| Crystal | Case | Method | Nearest-neighbour Na–O distance, charge state +3 [Å] | off-center distance of the Na dopant, charge state +3 [Å] | Nearest-neighbour Na–O distance, charge state +2 [Å] | off-center distance of the Na dopant, charge state +2 [Å] | Nearest-neighbour Na–O distance, charge state +1 [Å] | off-center distance of the Na dopant, charge state +1 [Å] |
|---|---|---|---|---|---|---|---|---|
| hafnon (hafnium silicate) | Na-for-Si substitution | DD-RSH-CAM | 2.14 | 1.67 | 2.03 | 1.70 | 1.99 | 1.51 |